{"compound": "S3SeSnTi", "space_group": "Imm2", "method": "optB88-vdW", "DOS near E_F (about ±0.4 eV) [states/eV per atom]": 0.232}
{"compound": "Pd2Se3Sn", "space_group": "P-3m1", "system": "(0001) slab, 5.0-Å-thick slab", "method": "HSE", "remark": "doubtful: it includes the strain energy of another functional's geometry", "specific surface energy [J m⁻²]": 0.34}